r2SCAN meta-GGA gives Y2Zn15Ga2 (#166) a formation energy per atom of -0.28 eV per atom.
r2SCAN meta-GGA predicts that ZrPtSn (F-43m) has a formation energy per atom of -1.15 eV per atom.
r2SCAN meta-GGA gives Mo2MnB2 (#127) a formation energy per atom of -0.50 eV per atom.
r2SCAN+rVV10 predicts that Rh2Sn3S3 (#148) has a formation energy per atom of -0.66 eV per atom.
r2SCAN meta-GGA predicts that Zr2Nb12N (#99) has a formation energy per atom of -0.25 eV per atom.
r2SCAN meta-GGA predicts that Sn4WO11 (#2) has a formation energy per atom of -1.93 eV per atom.
r2SCAN+rVV10 gives Sn2O3 (tin sesquioxide) (#148) a formation energy per atom of -1.67 eV per atom.
r2SCAN+rVV10 gives Cs2HgSnSe4 (#121) a formation energy per atom of -0.90 eV per atom.